| compound | system | method | remark | result |
|---|---|---|---|---|
| amorphous gallium-zinc oxide (5:1 Ga:Zn) | O atom (neighbours Ga at 1.82 Å (which has 4 O), Ga at 1.94 Å (5 O), Zn at 2.26 Å (6 O)), quenched, defect-free, sample ID 5, 1 eV broadening applied, energy calibrant: measured ZnO peak | r2SCAN with half a core hole | not checked against measurements; a learned potential made the glass | O K-edge absorption cross section at the 1st of 2 peaks 1.32 Mb; σ_abs at O K-edge peak 2 of 2 0.95 Mb |
| amorphous gallium-zinc oxide (2:1 Ga:Zn) | O atom (neighbours Ga at 1.80 Å (which has 4 O), Zn at 1.90 Å (4 O), Zn at 1.97 Å (5 O)), quenched, defect-free, sample ID 7, 1 eV broadening applied, energy calibrant: measured ZnO peak | r2SCAN with a full core hole | not checked against measurements; a learned potential made the glass | O K-edge absorption cross section at the 1st of 3 peaks 0.77 Mb; σ_abs at O K-edge peak 2 of 3 0.89 Mb; O K-edge NEXAFS cross section at the 3rd of 3 maxima 0.46 Mb |
| amorphous oxide with a metal composition of In:Ga:Zn = 1:3:6 | O atom (neighbours Ga at 1.87 Å (which has 4 O), Ga at 1.94 Å (4 O), Zn at 2.02 Å (4 O), In at 2.28 Å (6 O)), quenched, defect-free, sample ID 6, 1 eV broadening applied, energy calibrant: measured ZnO peak | LAK with a full core hole on r2SCAN geometries | not checked against measurements; a learned potential made the glass | O K-edge absorption cross section at the 1st of 2 peaks 0.99 Mb; σ_abs at O K-edge peak 2 of 2 1.18 Mb |
| amorphous In-Ga-Zn oxide (In:Ga:Zn = 2:3:1) | O atom (neighbours In at 2.17 Å (which has 5 O), In at 2.21 Å (6 O), In at 2.21 Å (5 O), In at 2.23 Å (6 O)), defect-free, quenched sample 7, 1 eV broadening, energy scale calibrated to ZnO's measured peak | r2SCAN with a full core hole | not checked against measurements; a learned potential made the glass | O K-edge absorption cross section at the 1st of 3 peaks 1.25 Mb; σ_abs at O K-edge peak 2 of 3 0.56 Mb; O K-edge NEXAFS cross section at the 3rd of 3 maxima 0.74 Mb |
| amorphous In-Ga-Zn oxide (In:Ga:Zn = 2:1:3) | O atom (neighbours Zn at 1.94 Å (which has 5 O), Zn at 1.95 Å (4 O), Zn at 1.98 Å (4 O), Ga at 2.24 Å (5 O)), defect-free, quenched sample 5, 1 eV broadening, energy scale calibrated to ZnO's measured peak | r2SCAN with half a core hole | not checked against measurements; a learned potential made the glass | O K-edge absorption cross section at the 1st of 2 peaks 1.44 Mb; σ_abs at O K-edge peak 2 of 2 0.65 Mb |
| amorphous oxide with a metal composition of In:Ga:Zn = 1:1:2 | O atom (neighbours Zn at 1.87 Å (which has 4 O), Zn at 1.90 Å (4 O), In at 2.09 Å (5 O)), quenched, defect-free, sample ID 8, 1 eV broadening applied, energy calibrant: measured ZnO peak | r2SCAN with a full core hole | not checked against measurements; a learned potential made the glass | O K-edge absorption cross section at the 1st of 5 peaks 0.95 Mb; σ_abs at O K-edge peak 2 of 5 0.84 Mb; O K-edge NEXAFS cross section at the 3rd of 5 maxima 0.80 Mb; maximum cross-section of the 4th of 5 peaks in the O K-edge absorption spectrum 0.42 Mb; maximum cross-section of the 5th of 5 peaks in the O K-edge absorption spectrum 0.36 Mb |
| amorphous gallium-zinc oxide (1:2 Ga:Zn) | O atom (neighbours Ga at 1.86 Å (which has 4 O), Ga at 2.01 Å (5 O), Zn at 2.07 Å (4 O), Zn at 2.37 Å (4 O)), quenched, defect-free, sample ID 3, 1 eV broadening applied, energy calibrant: measured ZnO peak | LAK with a full core hole on r2SCAN geometries | not checked against measurements; a learned potential made the glass | O K-edge absorption cross section at the 1st of 2 peaks 1.32 Mb; σ_abs at O K-edge peak 2 of 2 0.58 Mb |
| amorphous InGaZnO4 with a low mass density of 4.75 g cm⁻³ | O atom (neighbours Ga at 1.81 Å (which has 4 O), In at 2.09 Å (5 O), Zn at 2.18 Å (5 O), In at 2.41 Å (5 O)), quenched, defect-free, sample ID 8, 1 eV broadening applied, energy calibrant: measured ZnO peak | r2SCAN with half a core hole | not checked against measurements; a learned potential made the glass | O K-edge absorption cross section at the 1st of 3 peaks 1.12 Mb; σ_abs at O K-edge peak 2 of 3 0.95 Mb; O K-edge NEXAFS cross section at the 3rd of 3 maxima 0.91 Mb |
| amorphous indium-zinc oxide (5:1 In:Zn) | O atom (neighbours Zn at 1.92 Å (which has 4 O), In at 2.05 Å (5 O), In at 2.12 Å (5 O); 2.47 Å from the defect) at an O vacancy (charge +2; the missing O was bonded to 3 In; nearest metals In at 2.2 Å, In at 2.4 Å, In at 2.7 Å, Zn at 2.9 Å and In at 3.4 Å), broadening of 1 eV, energy axis shifted so the ZnO peak matches experiment | r2SCAN with a full core hole | not checked against measurements; a learned potential made the glass | O K-edge absorption cross section at the 1st of 3 peaks 0.82 Mb; σ_abs at O K-edge peak 2 of 3 0.53 Mb; O K-edge NEXAFS cross section at the 3rd of 3 maxima 0.52 Mb |
| amorphous indium-zinc oxide (1:2 In:Zn) | O atom (neighbours Zn at 1.95 Å (which has 4 O), Zn at 2.00 Å (4 O), In at 2.06 Å (6 O), In at 2.31 Å (5 O)), quenched, defect-free, sample ID 1, 1 eV broadening applied, energy calibrant: measured ZnO peak | r2SCAN with a full core hole | not checked against measurements; a learned potential made the glass | O K-edge absorption cross section at the 1st of 2 peaks 0.72 Mb; σ_abs at O K-edge peak 2 of 2 1.00 Mb |
| amorphous In-Zn oxide (In:Zn = 1:1) | O atom (of a hydroxyl; neighbours In at 2.19 Å (which has 5 O), In at 2.27 Å (6 O), In at 2.29 Å (6 O); H at 0.987 Å; 0.99 Å from the defect) at interstitial H (charge +1; as a hydroxyl; nearest metals In at 2.6 Å, In at 2.7 Å, In at 2.8 Å, Zn at 3.0 Å and In at 3.1 Å), 1 eV broadening, energy scale calibrated to ZnO's measured peak | r2SCAN with a full core hole | not checked against measurements; a learned potential made the glass | O K-edge absorption cross section at the 1st of 3 peaks 0.67 Mb; σ_abs at O K-edge peak 2 of 3 1.05 Mb; O K-edge NEXAFS cross section at the 3rd of 3 maxima 1.24 Mb |
| amorphous oxide with a metal composition of In:Ga:Zn = 1:4:1 | O atom (neighbours Ga at 1.83 Å (which has 4 O), Ga at 1.83 Å (4 O), Zn at 1.90 Å (4 O)), quenched, defect-free, sample ID 1, 1 eV broadening applied, energy calibrant: measured ZnO peak | r2SCAN with a full core hole | not checked against measurements; a learned potential made the glass | O K-edge absorption cross section at the 1st of 2 peaks 1.53 Mb; σ_abs at O K-edge peak 2 of 2 1.04 Mb |
| amorphous In2O3 | O atom (neighbours In at 2.10 Å (which has 6 O), In at 2.11 Å (6 O), In at 2.23 Å (6 O), In at 2.32 Å (6 O)), defect-free, quenched sample 5, 1 eV broadening, energy scale calibrated to ZnO's measured peak | LAK with a full core hole on r2SCAN geometries | not checked against measurements; a learned potential made the glass | O K-edge absorption cross section at the 1st of 2 peaks 0.87 Mb; σ_abs at O K-edge peak 2 of 2 0.94 Mb |
| amorphous indium-gallium oxide (1:5 In:Ga) | O atom (neighbours Ga at 1.83 Å (which has 4 O), Ga at 1.90 Å (5 O), In at 2.11 Å (6 O)), quenched, defect-free, sample ID 5, 1 eV broadening applied, energy calibrant: measured ZnO peak | LAK with a full core hole on r2SCAN geometries | not checked against measurements; a learned potential made the glass | O K-edge absorption cross section at the 1st of 4 peaks 0.95 Mb; σ_abs at O K-edge peak 2 of 4 0.82 Mb; O K-edge NEXAFS cross section at the 3rd of 4 maxima 0.83 Mb; maximum cross-section of the 4th of 4 peaks in the O K-edge absorption spectrum 0.48 Mb |
| amorphous oxide with a metal composition of In:Ga:Zn = 3:2:1 | O atom (neighbours Ga at 1.80 Å (which has 5 O), Zn at 2.03 Å (5 O), In at 2.11 Å (6 O)), quenched, defect-free, sample ID 2, 1 eV broadening applied, energy calibrant: measured ZnO peak | LAK with a full core hole on r2SCAN geometries | not checked against measurements; a learned potential made the glass | O K-edge absorption cross section at the 1st of 3 peaks 1.32 Mb; σ_abs at O K-edge peak 2 of 3 0.53 Mb; O K-edge NEXAFS cross section at the 3rd of 3 maxima 0.64 Mb |
| amorphous gallium-zinc oxide (1:5 Ga:Zn) | O atom (of a hydroxyl; neighbours Ga at 1.89 Å (which has 4 O), Zn at 1.96 Å (4 O); H at 0.988 Å; 0.99 Å from the defect) at interstitial H (charge +1; as a hydroxyl; nearest metals Ga at 2.3 Å, Zn at 2.6 Å, Ga at 2.7 Å, Zn at 2.9 Å and Zn at 3.1 Å), broadening of 1 eV, energy axis shifted so the ZnO peak matches experiment | r2SCAN with half a core hole | not checked against measurements; a learned potential made the glass | O K-edge absorption cross section at the 1st of 2 peaks 1.73 Mb; σ_abs at O K-edge peak 2 of 2 0.46 Mb |
| amorphous indium-gallium oxide (2:1 In:Ga) | O atom (neighbours Ga at 1.85 Å (which has 4 O), Ga at 1.86 Å (4 O), In at 2.21 Å (4 O)), quenched, defect-free, sample ID 1, 1 eV broadening applied, energy calibrant: measured ZnO peak | LAK with a full core hole on r2SCAN geometries | not checked against measurements; a learned potential made the glass | O K-edge absorption cross section at the 1st of 3 peaks 1.20 Mb; σ_abs at O K-edge peak 2 of 3 0.79 Mb; O K-edge NEXAFS cross section at the 3rd of 3 maxima 0.37 Mb |
| amorphous oxide with a metal composition of In:Ga:Zn = 2:1:1 | O atom (neighbours Zn at 1.91 Å (which has 4 O), Zn at 1.98 Å (4 O), In at 2.20 Å (5 O), In at 2.39 Å (6 O); 2.67 Å from the defect) at an O vacancy (charge +2; the missing O was bonded to 3 In and 1 Zn; nearest metals In at 2.2 Å, In at 2.6 Å, Zn at 2.7 Å, In at 2.7 Å and In at 3.3 Å), broadening of 1 eV, energy axis shifted so the ZnO peak matches experiment | r2SCAN with half a core hole | not checked against measurements; a learned potential made the glass; includes a lasting rearrangement of the glass | O K-edge absorption cross section at the 1st of 4 peaks 1.09 Mb; σ_abs at O K-edge peak 2 of 4 0.78 Mb; O K-edge NEXAFS cross section at the 3rd of 4 maxima 0.49 Mb; maximum cross-section of the 4th of 4 peaks in the O K-edge absorption spectrum 0.48 Mb |
| Ga2O3 in the amorphous state | O atom (neighbours Ga at 1.80 Å (which has 4 O), Ga at 1.83 Å (4 O), Ga at 1.92 Å (5 O)), quenched, defect-free, sample ID 5, 1 eV broadening applied, energy calibrant: measured ZnO peak | LAK with a full core hole on r2SCAN geometries | not checked against measurements; a learned potential made the glass | O K-edge absorption cross section at the 1st of 4 peaks 1.09 Mb; σ_abs at O K-edge peak 2 of 4 0.80 Mb; O K-edge NEXAFS cross section at the 3rd of 4 maxima 0.89 Mb; maximum cross-section of the 4th of 4 peaks in the O K-edge absorption spectrum 0.45 Mb |
| amorphous indium-zinc oxide (2:1 In:Zn) | O atom (neighbours In at 2.02 Å (which has 5 O), In at 2.10 Å (6 O), In at 2.13 Å (6 O)), quenched, defect-free, sample ID 7, 1 eV broadening applied, energy calibrant: measured ZnO peak | r2SCAN with a full core hole | not checked against measurements; a learned potential made the glass | O K-edge absorption cross section at the 1st of 3 peaks 0.97 Mb; σ_abs at O K-edge peak 2 of 3 0.88 Mb; O K-edge NEXAFS cross section at the 3rd of 3 maxima 0.39 Mb |
| amorphous indium-zinc oxide (1:5 In:Zn) | O atom (neighbours Zn at 2.07 Å (which has 3 O), Zn at 2.11 Å (5 O), Zn at 2.11 Å (4 O), Zn at 2.14 Å (4 O), In at 2.24 Å (6 O); 2.58 Å from the defect) at an O vacancy (charge 0; the missing O was bonded to 4 Zn; nearest metals Zn at 1.7 Å, Zn at 1.7 Å, Zn at 1.8 Å, Zn at 2.4 Å and Zn at 3.2 Å), broadening of 1 eV, energy axis shifted so the ZnO peak matches experiment | r2SCAN with half a core hole | not checked against measurements; a learned potential made the glass | O K-edge absorption cross section at the 1st of 2 peaks 1.11 Mb; σ_abs at O K-edge peak 2 of 2 1.00 Mb |
| amorphous indium-gallium oxide (1:2 In:Ga) | mean spectrum of 8 random O atoms, quenched, defect-free, sample ID 6, 1 eV broadening applied, energy calibrant: measured ZnO peak | LAK with a full core hole on r2SCAN geometries | not checked against measurements; a learned potential made the glass | O K-edge absorption cross section at the 1st of 2 peaks 1.10 Mb; σ_abs at O K-edge peak 2 of 2 0.74 Mb |
| amorphous oxide with a metal composition of In:Ga:Zn = 10:1:1 | O atom (neighbours In at 2.01 Å (which has 6 O), In at 2.10 Å (6 O), In at 2.11 Å (6 O)), quenched, defect-free, sample ID 7, 1 eV broadening applied, energy calibrant: measured ZnO peak | r2SCAN with a full core hole | not checked against measurements; a learned potential made the glass | O K-edge absorption cross section at the 1st of 5 peaks 0.81 Mb; σ_abs at O K-edge peak 2 of 5 0.77 Mb; O K-edge NEXAFS cross section at the 3rd of 5 maxima 0.64 Mb; maximum cross-section of the 4th of 5 peaks in the O K-edge absorption spectrum 0.46 Mb; maximum cross-section of the 5th of 5 peaks in the O K-edge absorption spectrum 0.48 Mb |
| amorphous indium-gallium oxide (3:1 In:Ga) | mean spectrum of 8 random O atoms, quenched, defect-free, sample ID 8, 1 eV broadening applied, energy calibrant: measured ZnO peak | r2SCAN with a full core hole | not checked against measurements; a learned potential made the glass | O K-edge absorption cross section at the 1st of 2 peaks 0.93 Mb; σ_abs at O K-edge peak 2 of 2 0.76 Mb |